Calculated properties

At the r2SCAN+rVV10 level, cubic LiMgPtSb (space group #216) (remark: doubtful: it includes the strain energy of another functional's geometry) shows an E_f of -0.66 eV per atom.
According to rVV10+SOC, hexagonal YTiPt (space group #189) has an E_f of -0.78 eV per atom.
According to WC, TiNbAl6 (space group C2/m) (remark: doubtful: it includes the strain energy of another functional's geometry) has an E_f of -0.42 eV per atom.
According to r2SCAN+rVV10, monoclinic Mg2Sn2GeO8 (space group #12) has an E_f of -2.15 eV per atom.
According to r2SCAN, trigonal CsHgInCl6 (space group #149) has an E_f of -1.42 eV per atom.
At the r2SCAN+SOC level, monoclinic Ba2Ag2Cu2Se3S (space group #8) shows an E_f of -1.02 eV per atom.
At the mBEEF level, trigonal Tl7InTe4 (space group #156) (remark: doubtful: it includes the strain energy of another functional's geometry) shows an E_f of -0.31 eV per atom.
According to r2SCAN+rVV10, tetragonal Mg2ZrRh (space group #99) (remark: doubtful: it includes the strain energy of another functional's geometry) has an E_f of -0.37 eV per atom.
According to r2SCAN, orthorhombic Nb6AgHg3 (space group #38) has an E_f of 0.10 eV per atom.
At the r2SCAN level, Ag2AuSn (space group Cmcm) shows an E_f of 0.03 eV per atom.
According to r2SCAN+D3(BJ), a 2D sheet of rhombohedral AcFBrI (space group #160) (1-layer-thick film) has an E_f of -3.09 eV per atom.
According to PBEsol, monoclinic AlGaSeSTe (space group #9) has an E_f of -0.64 eV per atom.
At the PBEsol level, orthorhombic CsRbSr2Cl6 (space group #65) shows an E_f of -2.34 eV per atom.
At the HSE06+D3(BJ) level, orthorhombic HBiSe2O6 (space group #36) (remark: doubtful: it includes the strain energy of another functional's geometry) shows an E_f of -0.91 eV per atom.
According to PBEsol, CaY2Pd (space group P4/mmm) has an E_f of -0.36 eV per atom.
According to r2SCAN, monoclinic K3Ba6Bi2SbO3 (space group #12) has an E_f of -1.70 eV per atom.